Simulation summary

When the substitutional-interstitial Al-H pair (Al on the Ru site) in Ru in P6_3/mmc (96-site supercell, 4.28 Å apart, sharing 1 host neighbour, H beside 6 Ru) is calculated with r2SCAN meta-GGA (remark: not checked against measurements), the binding energy (positive if they attract) is -0.003 eV. We ran rev-vdW-DF2 on r2SCAN+rVV10 geometries on one Rh atom on free-standing pristine graphene, at 6% biaxial tension (remark: the same calculation in r2SCAN+rVV10 missed its lab check) and found that its binding energy (at its deepest site, against the free atom, positive if bound) is 2.38 eV and its energy relative to the free atom (at the transition state for passing through) is 1.57 eV. When free-standing monolayer 1H-MoS2 with a 21.8°, S-S-bonded 5-7 tilt boundary and one adsorbed Ru atom is calculated with rev-vdW-DF2 on r2SCAN+rVV10 geometries (remark: the same calculation in r2SCAN+rVV10 missed its lab check), the binding energy (at its deepest site, against the free atom, positive if bound) is 7.20 eV, the energy relative to the free atom (at the transition state for passing through) is -5.80 eV, the energy relative to an adatom on the pristine sheet (at its deepest site) is -4.01 eV and the energy relative to an adatom on the pristine sheet (at the transition state for passing through) is -2.61 eV. We ran r2SCAN+rVV10 on single Ga atom on free-standing monolayer 1H-WS2 with a single W vacancy (remark: this method missed its lab check) and found that its binding energy (at its deepest site, against the free atom, positive if bound) is 5.23 eV, its energy relative to bulk Ga (at its deepest site) is -2.20 eV and its energy relative to an adatom on the pristine sheet (at its deepest site) is -4.27 eV. When isolated Sc atom on suspended pristine single-layer h-BN is calculated with RPBE on r2SCAN+rVV10 geometries (remark: the same calculation in r2SCAN+rVV10 missed its lab check), the binding energy (at its deepest site, against the free atom, positive if bound) is -0.06 eV and the energy relative to the free atom (at the transition state for passing through) is 4.64 eV. We ran RPBE on rescaled r2SCAN geometries on the Ti-Ti pair (Ti on Al's site) in CuAl2 in I4/mcm (θ phase structure, 96-site supercell) (remark: not checked against measurements) and found that its binding energy (of the most stable configuration found, positive if they attract) is 0.123 eV. When single Mn atom on free-standing monolayer 1H-MoSe2 with a V_MoSe3 vacancy complex (one Mo and three neighbouring Se, cut from the upper face) is calculated with rev-vdW-DF2 on r2SCAN+rVV10 geometries (remark: the same calculation in r2SCAN+rVV10 missed its lab check), the binding energy (at its deepest site, against the free atom, positive if bound) is 4.16 eV and the energy relative to an adatom on the pristine sheet (at its deepest site) is -3.54 eV. We ran HSE06+rVV10 on r2SCAN+rVV10 geometries on one Pb atom on free-standing pristine monolayer 1T-HfSe2 (remark: the same calculation in r2SCAN+rVV10 missed its lab check; may not be converged) and found that its binding energy (at its deepest site, against the free atom, positive if bound) is 1.90 eV and its energy relative to the free atom (at the transition state for passing through) is 2.10 eV. When a single Pt adatom on suspended single-layer 1H-MoS2 containing one S vacancy in its upper face, at 6% biaxial tension is calculated with r2SCAN+rVV10 (remark: this method missed its lab check), the binding energy (at its deepest site, against the free atom, positive if bound) is 6.24 eV, the energy relative to the free atom (at the transition state for passing through) is -4.27 eV, the energy relative to bulk Pt (at its deepest site) is -0.13 eV and the energy relative to bulk Pt (at the transition state for passing through) is 1.84 eV. We ran HSE06+rVV10 on r2SCAN+rVV10 geometries on single Nb atom on free-standing ML 1H-WS2 with a pair of nearest-neighbour vacant S columns (remark: the same calculation in r2SCAN+rVV10 missed its lab check) and found that its binding energy (at its deepest site, against the free atom, positive if bound) is 6.11 eV, its energy relative to the free atom (at the transition state for passing through) is -3.40 eV, its energy relative to an adatom on the pristine sheet (at its deepest site) is -4.01 eV and its energy relative to an adatom on the pristine sheet (at the transition state for passing through) is -1.30 eV. When the Ru-F pair (Ru on Cu's site and F on Cu's site) in Cu in Fm-3m (108-site supercell) is calculated with r2SCAN meta-GGA (remark: this method missed its lab check on indium's pairs in Cu and Ag), the binding energy (of the most stable configuration found, positive if they attract) is 0.036 eV. We ran PBEsol on rescaled r2SCAN geometries on the B-O interstitial pair in Al in Fm-3m (108-site supercell, 2.62 Å apart, sharing no host neighbours, B beside 4 Al, O beside 4 Al) (remark: not checked against measurements; takes r2SCAN's k-mesh correction, which is too large for this functional) and found that its binding energy (positive if they attract) is -0.516 eV. We ran rev-vdW-DF2 on r2SCAN+rVV10 geometries on one K atom on free-standing monolayer 1H-MoS2 with three empty S columns about one ring (remark: the same calculation in r2SCAN+rVV10 missed its lab check) and found that its binding energy (at its deepest site, against the free atom, positive if bound) is 3.27 eV, its energy relative to the free atom (at the transition state for passing through) is 2.08 eV, its energy relative to an adatom on the pristine sheet (at its deepest site) is -1.65 eV and its energy relative to an adatom on the pristine sheet (at the transition state for passing through) is 3.70 eV. We ran rev-vdW-DF2 on r2SCAN+rVV10 geometries on a single B atom on a freestanding h-BN monolayer with one N vacancy (the relaxed defect's two sides differ, and one is called the upper) (remark: barely checked against measurements) and found that its binding energy (at its deepest site, against the free atom, positive if bound) is 6.78 eV and its energy relative to an adatom on the pristine sheet (at its deepest site) is -6.12 eV. When one Zr atom on free-standing single-layer h-BN from which one hexagonal ring of six atoms is removed is calculated with r2SCAN+rVV10 (remark: this method missed its lab check), the binding energy (at its deepest site, against the free atom, positive if bound) is 8.10 eV, the energy relative to bulk Zr (at its deepest site) is -2.14 eV and the energy relative to an adatom on the pristine sheet (at its deepest site) is -7.08 eV. We ran r2SCAN+rVV10 on one Re atom on free-standing pristine monolayer 1T-SnS2 (remark: this method missed its lab check; may not be converged; a second code binds it more weakly) and found that its binding energy (at its deepest site, against the free atom, positive if bound) is 7.30 eV and its energy relative to the free atom (at the transition state for passing through) is -3.24 eV.